Relaxed structures from a DFT study of interstitial H near the interface of SiO2 on the polar faces of 4H-SiC (model 3)

They can include metastable forms and reference structures, such as a clean host or a free molecule. Learned potentials proposed many of the starting structures, and made any amorphous part.

A periodic cell (C182H17O124Si238, net moment 1 μB), relaxed in HSE06:
561
Lattice="10.6704 11.089 0 -11.524 11.089 0 -0.2774 0.1456 26.3739" pbc="T T T"
C 4.118 4.494 0.602
C 3.27 7.487 0.586
C 3.686 15.583 0.614
C 2.843 18.572 0.593
C -0.973 3.014 0.738
C 1.145 5.221 0.745
C -5.593 9.644 0.688
C 5.505 9.652 0.68
C -3.496 11.877 0.682
C 7.602 11.88 0.677
C -6.499 12.615 0.708
C 4.597 12.617 0.71
C -1.399 14.103 0.74
C -4.393 14.855 0.682
C 6.701 14.855 0.687
C 0.034 0.055 0.755
C 1.952 2.184 0.754
C -1.807 5.97 0.799
C -4.791 6.71 0.771
C 6.311 6.71 0.76
C 0.326 8.173 0.792
C -2.59 8.981 0.821
C 8.508 8.98 0.821
C -8.689 10.413 0.838
C 2.408 10.417 0.833
C -0.393 11.145 0.756
C 1.525 13.274 0.757
C 0.722 16.31 0.755
C -2.231 17.057 0.801
C -0.097 19.262 0.8
Si -7.814 13.841 1.241
Si 3.281 13.841 1.247
Si 0.721 3.499 1.344
Si -2.255 4.245 1.328
Si 2.859 5.738 1.256
Si -6.092 7.94 1.309
Si 5.011 7.944 1.294
Si -6.914 10.885 1.288
Si 4.183 10.887 1.289
Si -1.757 12.354 1.284
Si 9.341 12.355 1.283
Si -4.791 13.118 1.316
Si 6.305 13.117 1.317
Si 0.295 14.588 1.349
Si -2.68 15.333 1.329
Si -5.681 16.072 1.306
Si 5.414 16.071 1.311
Si 2.433 16.829 1.273
Si -0.11 6.457 1.374
Si -3.074 7.206 1.355
Si 2.021 8.664 1.365
Si -0.873 9.447 1.413
Si -3.926 10.182 1.375
Si 7.172 10.185 1.371
Si -0.536 17.546 1.376
Si -3.499 18.294 1.354
Si 1.599 19.748 1.378
Si -1.299 20.536 1.414
Si -9.902 11.635 1.628
Si 1.194 11.635 1.628
C 0.741 3.498 3.235
C -2.247 4.238 3.221
C 2.876 5.713 3.159
C -3.085 7.217 3.237
C -6.093 7.941 3.204
C 5.023 7.948 3.181
C 2.021 8.682 3.244
C -3.936 10.163 3.245
C 7.164 10.165 3.242
C -6.933 10.887 3.202
C 4.165 10.888 3.202
C -1.799 12.365 3.206
C 9.299 12.365 3.204
C -4.801 13.111 3.204
C 6.297 13.111 3.204
C -7.805 13.848 3.168
C 3.291 13.851 3.171
C 0.316 14.589 3.238
C -2.674 15.327 3.221
C -5.671 16.071 3.196
C 5.427 16.069 3.2
C 2.454 16.82 3.183
C -3.509 18.305 3.237
C -0.101 6.461 3.256
C -0.927 9.427 3.289
C -0.527 17.549 3.258
C 1.61 19.755 3.264
C -1.35 20.516 3.289
C -9.913 11.632 3.417
C 1.183 11.636 3.418
Si 2.454 3.998 3.825
Si -3.526 5.475 3.84
Si 4.569 6.226 3.826
Si 6.723 8.434 3.846
Si -5.228 11.387 3.849
Si 5.869 11.387 3.848
Si -3.089 13.599 3.839
Si 8.009 13.599 3.839
Si -6.092 14.347 3.819
Si 5.005 14.345 3.822
Si 2.028 15.091 3.832
Si -3.954 16.564 3.838
Si 4.152 17.305 3.835
Si 0.307 1.794 3.909
Si -0.536 4.738 3.862
Si 1.619 6.948 3.866
Si -1.374 7.696 3.881
Si -4.379 8.432 3.852
Si -7.358 9.169 3.864
Si 3.736 9.158 3.857
Si 0.76 9.89 3.945
Si -2.223 10.653 3.876
Si 8.876 10.654 3.875
Si -8.182 12.137 3.887
Si 2.915 12.137 3.888
Si -0.12 12.884 3.91
Si -0.963 15.827 3.864
Si 1.181 18.034 3.874
Si -1.801 18.786 3.882
Si 0.338 20.975 3.948
H 3.316 7.431 4.661
C 2.459 3.999 5.731
C -3.523 5.476 5.734
C 4.589 6.212 5.739
C -4.38 8.428 5.743
C 6.721 8.429 5.741
C -5.226 11.383 5.741
C 5.873 11.384 5.741
C -3.09 13.601 5.736
C 8.008 13.601 5.736
C -6.084 14.344 5.719
C 5.013 14.345 5.72
C 2.033 15.091 5.734
C -3.948 16.564 5.734
C 4.157 17.306 5.73
C 0.318 1.788 5.787
C -0.529 4.739 5.755
C 1.603 6.95 5.773
C -1.382 7.696 5.771
C -7.36 9.174 5.757
C 3.738 9.178 5.765
C 0.757 9.903 5.819
C -2.232 10.648 5.766
C 8.867 10.648 5.765
C -8.197 12.134 5.772
C 2.9 12.136 5.773
C -0.109 12.878 5.788
C -0.954 15.83 5.756
C 1.183 18.041 5.765
C -1.806 18.785 5.771
C 0.332 20.99 5.82
Si -4.802 13.11 6.348
Si 6.295 13.112 6.348
Si 5.436 16.073 6.348
Si 0.755 3.514 6.384
Si -2.237 4.243 6.356
Si 2.883 5.713 6.385
Si -0.106 6.463 6.391
Si -3.093 7.2 6.367
Si -6.086 7.936 6.371
Si 5.019 7.938 6.381
Si 2.034 8.674 6.42
Si -0.957 9.415 6.413
Si -3.944 10.148 6.37
Si 7.155 10.149 6.369
Si -6.927 10.893 6.383
Si 4.172 10.902 6.386
Si -9.915 11.642 6.404
Si 1.182 11.644 6.405
Si -1.813 12.373 6.383
Si 9.284 12.374 6.383
Si -7.784 13.862 6.367
Si 3.313 13.864 6.369
Si 0.329 14.604 6.385
Si -2.661 15.332 6.356
Si -5.653 16.065 6.351
Si 2.459 16.811 6.375
Si -0.523 17.554 6.388
Si -3.517 18.289 6.366
Si 1.613 19.758 6.41
Si -1.382 20.504 6.412
C -2.226 4.248 8.236
C -3.085 7.202 8.249
C -4.804 13.106 8.23
C 6.293 13.107 8.23
C -7.791 13.861 8.248
C 3.306 13.862 8.249
C -2.652 15.337 8.236
C -5.661 16.073 8.236
C 5.435 16.074 8.233
C -3.51 18.291 8.249
C 0.761 3.513 8.272
C 2.882 5.722 8.27
C -0.092 6.475 8.28
C -6.089 7.933 8.258
C 5.011 7.933 8.264
C 2.034 8.675 8.303
C -0.953 9.419 8.302
C -3.941 10.139 8.256
C 7.156 10.139 8.256
C -6.935 10.891 8.263
C 4.162 10.892 8.266
C -9.919 11.643 8.297
C 1.178 11.643 8.297
C -1.808 12.368 8.257
C 9.289 12.369 8.257
C 0.335 14.603 8.273
C 2.455 16.813 8.264
C -0.517 17.564 8.277
C 1.608 19.764 8.298
C -1.379 20.508 8.301
Si -3.942 3.753 8.831
Si -4.367 14.84 8.832
Si 2.041 2.282 8.917
Si -0.951 3.003 8.871
Si 4.153 4.487 8.887
Si 1.179 5.238 8.913
Si -1.8 5.979 8.879
Si -4.79 6.712 8.864
Si 6.31 6.711 8.866
Si 3.306 7.438 8.923
Si 0.328 8.196 8.947
Si -2.655 8.914 8.918
Si -5.653 9.656 8.882
Si 5.446 9.658 8.884
Si -8.64 10.402 8.915
Si 2.457 10.403 8.918
Si -0.535 11.146 8.929
Si 10.562 11.146 8.928
Si -3.516 11.869 8.859
Si 7.582 11.87 8.858
Si -6.521 12.624 8.868
Si 4.576 12.627 8.87
Si 1.614 13.372 8.917
Si -1.377 14.091 8.871
Si 3.725 15.578 8.885
Si 0.754 16.328 8.911
Si -2.224 17.068 8.877
Si 2.879 18.527 8.921
Si -0.097 19.285 8.944
Si -3.08 20.004 8.918
C -0.949 2.992 10.748
C -3.936 3.755 10.692
C -4.78 6.715 10.739
C -3.521 11.857 10.728
C 7.576 11.858 10.728
C -1.375 14.081 10.748
C -4.362 14.843 10.693
C -5.206 17.804 10.741
C -0.115 0.066 10.837
C 4.144 4.489 10.778
C 1.175 5.243 10.81
C -1.779 5.984 10.761
C 3.298 7.433 10.83
C -2.642 8.904 10.83
C -5.655 9.649 10.765
C 5.442 9.65 10.766
C -8.643 10.407 10.808
C 2.455 10.407 10.809
C -0.542 11.155 10.838
C -6.531 12.624 10.75
C 4.566 12.625 10.751
C -9.479 13.379 10.823
C 1.618 13.379 10.824
C 3.717 15.579 10.776
C 0.749 16.332 10.808
C -2.205 17.073 10.76
C 2.871 18.522 10.829
C -3.069 19.993 10.829
C 0.336 8.211 10.864
C -0.09 19.3 10.862
Si -2.217 4.247 11.301
Si -5.224 4.986 11.296
Si -4.803 13.11 11.273
Si 6.294 13.111 11.273
Si -2.643 15.336 11.301
Si -5.65 16.074 11.297
Si 0.738 3.517 11.406
Si -3.075 7.158 11.43
Si -6.075 7.918 11.384
Si 5.023 7.919 11.384
Si -3.944 10.138 11.38
Si 7.154 10.138 11.38
Si -6.926 10.892 11.386
Si 4.171 10.893 11.387
Si -9.918 11.65 11.433
Si 1.179 11.651 11.434
Si -1.859 12.383 11.421
Si 9.238 12.383 11.421
Si 0.311 14.607 11.405
Si -3.5 18.247 11.43
Si 2.871 5.703 11.472
Si -0.088 6.48 11.46
Si -9.048 8.699 11.489
Si 2.049 8.699 11.49
Si -0.949 9.439 11.511
Si -7.763 13.868 11.465
Si 3.334 13.87 11.464
Si 2.444 16.793 11.471
Si -0.513 17.569 11.459
Si -1.375 20.528 11.51
C -2.188 4.259 13.122
C -5.242 4.992 13.109
C -4.808 13.089 13.081
C 6.289 13.089 13.08
C -2.615 15.349 13.121
C -5.668 16.081 13.11
C 0.708 3.525 13.284
C -6.069 7.884 13.256
C 5.029 7.885 13.256
C -3.956 10.112 13.253
C 7.141 10.113 13.253
C -6.905 10.888 13.269
C 4.191 10.888 13.269
C -9.918 11.685 13.315
C 1.179 11.685 13.315
C -1.915 12.396 13.345
C 9.182 12.396 13.345
C 0.282 14.614 13.284
C 2.864 5.681 13.43
C -0.061 6.494 13.377
C -3.069 7.109 13.353
C -9.014 8.729 13.424
C 2.083 8.729 13.424
C -7.728 13.876 13.443
C 3.369 13.877 13.442
C 2.437 16.771 13.43
C -0.488 17.583 13.377
C -3.496 18.198 13.353
C -0.942 9.466 13.47
C -1.369 20.555 13.469
Si 0.238 1.803 13.832
Si -2.816 2.661 13.844
Si -4.356 8.354 13.83
Si 6.742 8.355 13.83
Si -5.197 11.427 13.763
Si 5.899 11.427 13.762
Si -0.189 12.892 13.832
Si -3.243 13.75 13.844
Si -0.584 4.768 13.881
Si -3.561 5.268 13.865
Si 4.633 6.143 13.853
Si -8.163 12.118 13.91
Si 2.934 12.119 13.91
Si -5.874 14.395 13.874
Si 5.223 14.395 13.874
Si -1.011 15.857 13.88
Si -3.988 16.357 13.865
Si 4.206 17.231 13.853
Si 2.388 3.919 14.031
Si 1.65 7.003 14.03
Si -1.383 7.689 14.005
Si -7.239 9.166 13.955
Si 3.859 9.166 13.955
Si -2.319 10.666 13.987
Si 8.778 10.667 13.987
Si 1.961 15.008 14.031
Si 1.224 18.093 14.03
Si -1.81 18.778 14.004
Si -10.29 10.001 14.059
Si 0.807 10.001 14.06
C -3.935 3.735 15.086
C -4.361 14.824 15.086
O 0.088 1.877 15.442
O 6.028 11.65 15.376
O -5.066 11.651 15.378
O -0.339 12.966 15.443
O -0.889 4.842 15.512
O -6.241 5.936 15.463
O 4.856 5.939 15.462
H -1.403 7.66 15.486
O -4.386 8.251 15.454
O 6.712 8.252 15.454
O -8.104 11.935 15.532
O 2.994 11.938 15.532
O -1.317 15.93 15.51
H -1.829 18.749 15.486
O -6.861 9.143 15.584
O 4.236 9.143 15.584
O -2.636 10.678 15.621
O 8.46 10.681 15.621
O 2.048 3.641 15.661
O 1.769 7.206 15.667
O -10.086 10.255 15.704
O 1.013 10.255 15.704
O 1.62 14.73 15.661
O 1.343 18.295 15.668
H -3.931 3.729 16.17
H -4.357 14.818 16.17
Si -3.982 11.1 16.441
Si 7.113 11.102 16.439
Si 1.011 2.657 16.506
Si -5.539 8.741 16.476
Si 5.558 8.742 16.476
Si 0.584 13.746 16.506
Si -9.131 11.266 16.585
Si 1.968 11.267 16.585
Si -0.581 4.893 17.096
Si 4.713 6.047 17.057
Si -1.009 15.982 17.095
Si 4.287 17.134 17.058
Si 1.865 6.767 17.221
Si 1.438 17.854 17.222
O -4.792 9.946 17.261
O 6.306 9.948 17.26
O -9.824 12.546 17.322
O 1.274 12.547 17.322
O 0.004 3.439 17.5
O 0.595 5.878 17.494
O 3.18 5.887 17.476
O -5.875 7.528 17.488
O 5.223 7.529 17.488
O -3.605 12.278 17.459
O 7.484 12.284 17.454
O -0.424 14.528 17.499
O 0.166 16.968 17.492
O 2.753 16.973 17.477
O -8.386 10.542 17.807
O 2.717 10.545 17.807
O -6.019 15.945 17.782
O 5.079 15.945 17.787
O -1.762 5.5 18.027
O -2.192 16.591 18.023
O 1.83 7.858 18.413
O 1.402 18.943 18.416
Si -3.915 12.749 18.949
Si 7.182 12.749 18.948
O -4.486 14.258 18.983
O 6.618 14.261 18.992
Si -5.792 15.185 19.187
Si 5.311 15.188 19.193
Si -1.467 6.283 19.445
O -0.577 7.654 19.426
Si -8.517 10.538 19.42
Si 2.589 10.539 19.419
Si -1.893 17.366 19.443
O -1.006 18.739 19.429
O -7.049 14.261 19.618
O 4.055 14.266 19.629
Si 0.921 8.225 19.715
O -4.987 11.769 19.678
O 6.106 11.771 19.676
Si 0.492 19.31 19.718
O -9.935 9.831 19.834
O 1.169 9.834 19.833
O -2.524 12.692 19.776
O 8.576 12.672 19.768
O -7.263 9.627 19.914
O 3.841 9.622 19.909
O -2.917 6.709 19.99
O -3.343 17.782 20.001
O -8.461 12.034 20.055
O 2.648 12.033 20.058
O -5.089 5.22 20.321
O -5.523 16.302 20.319
O -0.695 5.192 20.375
O -1.112 16.27 20.36
O -5.223 7.87 20.502
O 5.879 7.861 20.513
Si -7.674 13.273 20.75
Si -4.316 6.563 20.771
Si 3.43 13.273 20.757
Si -4.744 17.638 20.778
Si -6.318 8.94 21.03
Si 4.784 8.937 21.03
O 1.371 7.631 21.165
O 0.944 18.717 21.168
Si -5.241 11.692 21.287
Si 5.86 11.69 21.286
Si -2.469 12.776 21.382
Si 8.64 12.753 21.374
O -5.508 10.162 21.737
O 5.594 10.16 21.734
O -6.496 12.63 21.657
O 4.608 12.63 21.664
O -8.591 14.151 21.741
O -1.641 3.153 21.803
Si -0.737 4.481 21.822
O 2.51 14.145 21.75
O -2.094 14.27 21.817
Si -1.161 15.58 21.817
O -7.279 8.138 22.041
O 3.818 8.143 22.041
O -1.407 11.744 22.011
O 9.694 11.712 22.001
O -3.922 12.333 21.97
O 7.184 12.324 21.965
O 2.802 5.71 22.092
O 2.373 16.793 22.094
O -3.974 6.391 22.346
Si 2.478 7.286 22.295
Si 2.052 18.369 22.297
O 0.708 4.152 22.432
O 0.279 15.23 22.426
O -4.405 17.449 22.354
Si 2.308 4.262 22.616
Si 1.877 15.345 22.619
O -1.47 5.502 22.811
O -1.873 16.636 22.789
O -2.346 9.642 23.278
O 8.775 9.61 23.277
Si -2.853 5.995 23.429
Si -3.269 17.066 23.426
Si 9.506 11.044 23.452
Si -1.599 11.068 23.458
O 2.029 7.606 23.856
O 1.607 18.684 23.86
O -11.221 11.043 24.124
O -0.131 11.051 24.126
O 2.718 4.191 24.196
O 2.275 15.278 24.203
O -2.416 7.28 24.285
O -2.881 18.346 24.311
Si -3.026 8.738 24.433
Si -3.457 19.819 24.435
O -3.388 4.953 24.51
O -4.63 8.616 24.544
O 6.461 8.647 24.53
O -2.505 11.923 24.475
O 8.591 11.892 24.466
O -3.751 15.976 24.488
O -6.241 15.23 24.613
O 4.831 15.178 24.632
O -7.122 9.095 24.698
O 3.968 9.113 24.694
O -5.136 11.093 24.683
O 5.943 11.127 24.683
O -4.406 13.507 24.68
O 6.755 13.537 24.673
O 4.076 6.406 24.764
O 3.653 17.479 24.772
Si 3.918 4.824 25.108
Si -7.92 7.72 25.057
Si 3.174 7.735 25.051
Si 3.48 15.898 25.118
Si -5.704 9.664 25.209
Si 5.386 9.69 25.201
Si -3.939 12.077 25.205
Si 7.165 12.088 25.198
Si -4.768 14.962 25.203
Si 6.32 14.968 25.209
Si -10.703 11.488 25.576
Si 0.391 11.494 25.577
O 1.362 1.968 25.729
O 0.931 13.064 25.732
O -2.546 9.414 25.811
O 8.555 9.404 25.811
O -9.356 10.556 25.805
O 1.742 10.567 25.8
H -1.216 3.183 26.015
H 0.803 5.357 26.022
H 6.058 6.853 26.04
H -6.767 12.742 25.984
H 4.326 12.747 25.986
H -1.639 14.272 26.017
H 0.39 16.448 26.031
H -2.055 6.135 26.084
H -5.049 6.856 26.051
H 0.038 8.327 26.07
H -2.478 17.22 26.086
H -0.376 19.419 26.077
